At the DFT-HSE06 level, orthorhombic Ca3YNP2 [Immm, #71] shows a calculated electronic band gap of 1.38 eV.
At the DFT-PBEsol level, tetragonal LaCuSb2O7Cl [P4/mmm, #123] shows a formation energy from the elements of -1.60 eV per atom.
According to DFT-r2SCAN, Y2Al3BN6 [R3] has a formation energy from the elements of -1.46 eV per atom.
According to DFT-r2SCAN, La4SnPbO10 [P2/m] (+1.5% uniaxial strain along [010]) has a mean atomic volume of 14.0 Å^3/atom.